Calculated properties

NbCuCs2Te4 (Fddd) was studied in r2SCAN+rVV10, where its EFG tensor eigenvalue V_zz for Cs equals -2.92 ×10²¹ V/m², its cesium electric field gradient (EFG) asymmetry parameter equals 0.42, its abs(C_Q) for Cs equals 0.242 MHz, its highest Cs NQR frequency equals 0.051 MHz, its EFG tensor eigenvalue V_zz for Cu equals -1.20 ×10²¹ V/m² and its copper electric field gradient (EFG) asymmetry parameter equals 0.21.